Computed values

CdGa2SiO6 in P-3m1, neutral Si-on-Ga antisite, 40-atom cell | HSE06 hybrid DFT | calculated largest gap near E_F: 1.674 eV | calculated energy separation between the highest filled and lowest empty states: 0.000 eV
Pd2Ge in P31m, Au substituting for Pd (11-fold site), 1 in 18 | r2SCAN+D3(BJ)-ATM | DOS within ~0.4 eV of E_F: 0.188 states/eV per atom